MgRuIn (Pmmm) by PBEsol => lowest optical phonon at the zone centre (negative if imaginary) 123.0 cm⁻¹
Ba<sub>2</sub>SH<sub>2</sub> (P-3m1), pressurized to 8 GPa by r²SCAN => lowest optical phonon at the zone centre (negative if imaginary) 84.00 cm⁻¹, mean electronic relative permittivity 4.285, long-wavelength refractive index (mean over directions) 2.070, birefringence (extraordinary less ordinary index) 0.008
NaCuC2 (P4/mmm), -2% biaxial strain in the (110) plane by PBEsol => lowest optical phonon at the zone centre (negative if imaginary) 94.60 cm⁻¹
ZrKCs<sub>2</sub>OF<sub>5</sub> (I4mm) by SevenNet-l3i5 (machine-learned potential) => lowest optical phonon at the zone centre (negative if imaginary) -33.63 cm⁻¹